At the TASK on r2SCAN geometries level, ZnTe (F-43m) with Cu on 6.25% of the Zn sites (1.1×10²¹ cm⁻³) (periodic array of neutral dopants, at the undoped r2SCAN+rVV10 lattice, no spin-orbit coupling) (remark: not checked against measurements) shows a spectral weight retained by the unfolded band at E<sub>F</sub> of 63 %, a Cu-derived fraction of the band at the Fermi level E<sub>F</sub> of 23 % and a site-projected band weight at the Fermi surface (replaced atom, before doping) of 1.1 %. At the r2SCAN with semicore states level, an O atom (bonded to 3 Ga at 1.82 to 1.88 Å) in amorphous In-Ga-Zn oxide (In:Ga:Zn = 1:4:1) (defect-free, quenched sample 4) (remark: such values missed their lab check; a learned potential made the glass) shows a ¹⁷O QCC (C_Q) of 5.25 MHz. At the PBEsol level, the band of the symmetric C-H stretch of CH3 bonded to Si (3 modes per cell) at the reacting site before the step O-SiMe3* + Al2Me6 → O-Al2Me5* + SiMe4 (earlier: SiMe3(NMe2) binds at O-H and loses NMe2 as HNMe2) on SiO<sub>2</sub>(101) (α-cristobalite, 4.9 single silanols/nm²) (simulation cell of 1.6 nm²) (remark: not checked against measurements) shows a surface-normal component of the infrared intensity per cell of 1.7 km/mol. At the r2SCAN+rVV10 level, Pca2₁ ZrO<sub>2</sub> with Al on 3.12% and V on 3.12% of the cation sites (fully relaxed, single Zr<sub>30</sub>AlVO<sub>64</sub> SQS) shows a mean Bader charge on Al atoms of 2.59 e, a mean Bader charge on Zr atoms of 2.69 e, a mean Bader charge on V atoms of 2.36 e and a mean Bader charge on O atoms of -1.34 e. At the RPBE on r2SCAN geometries level, vacancy-mediated migration of gold in Rh-Al compound RhAl (space group Pm-3m) (on the Rh sublattice, in a pair with one Rh vacancy) (remark: the same calculation in r2SCAN missed its lab check; an upper bound) shows an extrinsic diffusion activation energy (fixed vacancy concentration) of 2.86 eV. At the LAK on r2SCAN geometries level, an In atom (with a share of the trapped electrons; neighbours O at 2.12, 2.12, 2.23 and 2.23 Å; nearest metal In at 2.88 Å; 3.61 Å from the defect) at an O vacancy (charge 0; the missing O was bonded to 3 In; nearest metals In at 2.1 Å, In at 2.2 Å, In at 2.8 Å, In at 3.6 Å and In at 3.6 Å) in non-crystalline In–Ga–Zn oxide with [In]:[Ga]:[Zn] = 10:1:1 (remark: such values missed their lab check, which had only other elements; a learned potential made the glass; it may ionize in a larger cell; includes a lasting rearrangement of the glass) shows a C_Q(¹¹⁵In) of 243 MHz and an asymmetry parameter η of the electric field gradient tensor of 0.64. According to LAK on r2SCAN geometries, a Zn atom (bonded to 4 O; 3.89 Å from the defect) at an O vacancy (charge 0; the missing O was bonded to 1 Ga and 3 Zn; nearest metals Zn at 1.4 Å, Ga at 1.7 Å, Zn at 2.5 Å, Zn at 2.7 Å and Zn at 2.8 Å) in amorphous gallium zinc oxide with an atomic Ga:Zn ratio of 1:2 (remark: such values missed their lab check; a learned potential made the glass) has a ⁶⁷Zn quadrupole coupling C_Q (eQV_zz/h) of -19.7 MHz. According to binary-encounter-Bethe (BEB) theory on Hartree-Fock orbitals with an ωB97M-V threshold, gaseous GeMe3(NC4H8) (name: trimethyl(pyrrolidino)germane) (remark: this method missed its lab check) has a peak value of the total electron ionisation cross-section Q<sub>ion</sub> of 24.3 Å².